First-principles data

We ran r²SCAN+rVV10 on a shorted thin-film capacitor of wurtzite-structured Al0.67Sc0.33N(0001) with Co-terminated CoAl(001) as top and bottom electrodes (8 cation planes thick, ordered alloy with zigzag chains of the rarer cation, CsCl-type CoAl strained to fit the film, abrupt single-domain model, at the interface that the polarization points toward) (remark: not checked against measurements) and found that its areal density of contacts from the film's N to the electrode's Co is 10.9 per nm², its shortest length of contacts from the film's N to the electrode's Co is 2.07 Å, its mean length of contacts from the film's N to the electrode's Co is 2.18 Å, its areal density of contacts from the film's Al to the electrode's Co is 22.9 per nm², its shortest length of contacts from the film's Al to the electrode's Co is 2.26 Å and its mean length of contacts from the film's Al to the electrode's Co is 2.51 Å.